Simulation summary

[ωB97X-D3(BJ)] gas-phase Nb(CH3O)5 + AlH3 ligand-exchange product complex before dissociation into NbH(CH3O)4 and AlH2(CH3O), multiplicity: singlet: Nb–O distance (bond broken in the reaction) = 2.16 Å, Mayer bond order (MBO) of the Nb–O bond cleaved during the reaction = 0.40, Al–H distance (bond broken in the reaction) = 2.87 Å, Mayer bond order (MBO) of the Al–H bond cleaved during the reaction = 0.00, Nb-H internuclear distance for the bond formed in going from reactants to products = 1.79 Å, Nb-H Mayer bond order (bond formed by the reaction) = 0.96
[HSE] beta-Ga2O3 (C2/m, #12), interstitial Li (Li_i) diffusion, path: the lowest for long-range travel along one line, charge +1 (remark: not checked against measurements): activation energy for migration = 0.35 eV, migration volume (positive if pressure raises the barrier) = 0.8 Å³, dE_m/dε for in-plane biaxial strain, (001) plane (ε > 0 in tension) = -35 meV/%, strain derivative of the migration barrier for uniaxial stress along [100] (tensile strain positive) = -16 meV/%
[GGA-PBEsol] polar orthorhombic HfO2 (Pca21, #29), Ti at an interstitial site (Ti_i), in the most stable geometry along its diffusion pathway (remark: depends on the cell's size; not checked against measurements): relaxation volume ΔV_rel of the +2 charge state, Fermi energy at the valence band edge = 15.8 Å³, relaxation volume ΔV_rel of the +2 charge state, Fermi energy at the conduction band edge = 19.4 Å³
[CCSD(T)//ωB97X-D3(BJ)] gas-phase dissociation SnCl(NMe2) → SnCl + NMe2 (remark: not checked against measurements): bond dissociation energy at 0 K = 2.88 eV